Simulation summary

We ran PBEsol on HSE06 geometries on gold at a substitutional site neighboring lithium in an interstitial position (Au_{Si}–Li_{i}) in diamond cubic Si (Fd-3m) (q = 0, S = 1, approx. C3v) (remark: the ground state is unsure) and found that its net spin on all the Au atoms is 0.29 electrons, its net spin on all the Li atoms is 0.03 electrons and its net spin on all the Si atoms is 1.68 electrons.